First-principles data

When the gas-phase dissociation AlMe3(CO)⁻ → AlMe2(CO)⁻ + CH3 is calculated with ωB97M-V//ωB97X-D3(BJ) (remark: not checked against measurements; spin-contaminated), the dissociation energy at 0 K is 3.13 eV.
We ran PBE0-D3(BJ)//ωB97X-D3(BJ) on the gas-phase dissociative ionization e⁻ + ZrCl(OMe)3 → ZrCl(OMe)2 + OCH3⁺ (rearranged) + 2 e⁻ (remark: not checked against measurements) and found that its 0 K thermochemical threshold energy is 12.06 eV.
We ran RPBE//rev-vdW-DF2 on the reaction 1/2 [NiCl2]2(g) + 1/3 SiH3CH3(g) → Ni(s) + 1/3 SiCl3CH3(g) + HCl(g) (remark: this method missed its lab check, putting depositions too far uphill) and found that its electronic energy of reaction is -1.39 eV, its ΔG_rxn (200 °C, each gas at 1 bar) is -1.50 eV, its ΔG_rxn (300 °C, each gas at 1 bar) is -1.52 eV and its ΔG_rxn (400 °C, each gas at 1 bar) is -1.54 eV.
We ran HSE06 hybrid DFT on Sb on Si's site next to interstitial C in diamond cubic Si (Fd-3m) (charge 0, spin 1/2, about Cs symmetry, nucleus: Sb with 4 Si at 2.57 to 2.67 Å, part of the defect, 3.29 Å from the atom with the most spin) and found that its electric quadrupole coupling eQV_zz/h of the antimony-121 nucleus is -96.6 MHz, its η_EFG is 0.58, its net unpaired spin inside the atomic Voronoi polyhedron is 0.038 electrons, its s-orbital spin population in the atom's PAW sphere is 0.011 electrons, its p contribution to the site's PAW-sphere spin magnetisation is -0.012 electrons and its d-projected spin magnetization within the atom's PAW sphere is 0.013 electrons.
We ran r2SCAN+rVV10 on the reaction [C4H9S]* + Hf(NMe2)4 → NMe2* + [C4H9S]Hf(NMe2)3* (Hf(NMe2)4 = tetrakis(dimethylamido)hafnium) at a full inhibitor layer of diethyl sulfide (bound by Et2S → C4H9S* + ½ H2; 2.7 per nm²), less one molecule per cell, on bare Cu(111) (1.48 nm² cell) and found that its d_TS(Hf–S), reacting atoms is 2.73 Å, its d_TS(Hf–N), reacting atoms is 3.34 Å and its d_TS(N–Cu), reacting atoms is 1.99 Å.
We ran r2SCAN-D4//PBE0-D3(BJ) on the gas-phase reaction WO(NMe2)4 → WO(NMe2)3 + NMe2 (remark: not checked against measurements) and found that its BDE_298 is 214.2 kJ mol⁻¹.
We ran HISS on one H substituting for O in amorphous In-Ga-Zn oxide (In:Ga:Zn = 5:1:3) (mean over sites) (remark: a learned potential made the glass; not checked against measurements; in r2SCAN it would probably ionise first at some sites) and found that its smallest activation energy for an elementary H jump between metal cations, charge state +1 is 1.88 eV and its lowest activation energy for one-step transfer of H from metal to oxygen forming OH, charge +1 is 1.56 eV.
We ran HSE06 on r2SCAN geometries on an O atom (bonded to 2 In and 1 Zn; 3.17 Å from the defect) at an O vacancy (charge 0; the missing O was bonded to 1 In, 1 Ga and 1 Zn; nearest metals Zn at 1.6 Å, Ga at 1.9 Å, In at 1.9 Å, Ga at 2.6 Å and Ga at 3.0 Å) in InGaZnO4 (amorphous) (remark: such values missed their lab check; a learned potential made the glass) and found that its ¹⁷O QCC (C_Q) is 6.04 MHz.
We ran binary-encounter-Bethe (BEB) theory on Hartree-Fock orbitals with an ωB97M-V threshold on gaseous GeH3(OiPr) (name: isopropoxygermane) (remark: not checked against measurements) and found that its total electron impact ionisation cross-section at 70 eV is 13.6 Å², its total electron impact ionisation cross-section at 100 eV is 13.3 Å², its total electron impact ionisation cross-section at 200 eV is 10.5 Å², its total electron impact ionisation cross-section at 500 eV is 6.18 Å² and its total electron impact ionisation cross-section at 1000 eV is 3.74 Å².
We ran rev-vdW-DF2 on NH2NH adsorbed on Mo(110) precovered with 1.7 PhEt per nm² (1.75 nm² cell, PhEt: ethylbenzene) (remark: this method missed its lab check on clean surfaces; the search may have missed a lower arrangement of the layer) and found that its E_f (vs. NH3(g), H2(g)) is -0.14 eV.
When the gas-phase ion-pair formation e⁻ + RuCpCl → RuCp⁺ + Cl⁻ + e⁻ is calculated with ωB97M-V//ωB97X-D3(BJ) (remark: not checked against measurements), the 0 K thermochemical threshold energy is 7.00 eV.
We ran r2SCAN meta-GGA on the (212) twin boundary in monoclinic HfO2 (remark: not checked against measurements) and found that its W_sep is 1.70 J m⁻².
When gaseous GaMeF2 (name: difluoro(methyl)gallium) is calculated with binary-encounter-Bethe (BEB) theory on Hartree-Fock orbitals with an ωB97M-V threshold (remark: not checked against measurements), the total electron impact ionisation cross-section at 15 eV is 0.194 Å², the total electron impact ionisation cross-section at 20 eV is 1.26 Å², the total electron impact ionisation cross-section at 30 eV is 3.47 Å², the total electron impact ionisation cross-section at 50 eV is 5.80 Å², the total electron impact ionisation cross-section at 70 eV is 6.71 Å² and the total electron impact ionisation cross-section at 100 eV is 7.05 Å².
We ran r2SCAN meta-GGA on Ti substituting for Ni at the (101) twin boundary in MnP-type NiSi (one solute atom per 1.01 nm²) (remark: not checked against measurements; the fracture surfaces are metastable) and found that its effect of solute on work of separation, per solute atom, Rice-Wang (positive = cohesion-enhancing, negative = embrittling), ground-state solute site on either fracture surface is -1.07 eV, its segregation-induced change in ideal work of fracture per unit area, solute at its most stable site on either fracture surface is -0.17 J m⁻² and its ΔE_seg,surf vs substitutional site in bulk NiSi, most stable site on either fracture surface, negative if bound is -2.44 eV.
When the N_i defect in β-Ga2O3 (net spin 0 μB at charge +3 and 1 μB at charge +2, in a metastable form at charge +3) is calculated with DD-r2SCAN (remark: the same atoms are lower as another defect; such values missed their lab check), the photoluminescence linewidth at 0 K for recombination of a conduction-band electron with the defect in charge state +3 is 0.65 eV.
We ran RPBE + Boltzmann transport on D022 TaPd3 (remark: the same calculation in r2SCAN missed its lab check) and found that its ρ_a(673 K), phonon-limited is 23.2 μΩ·cm, its electron-phonon resistivity at 673 K along [001] is 33.7 μΩ·cm and its directionally averaged electron-phonon resistivity at 673 K is 25.9 μΩ·cm.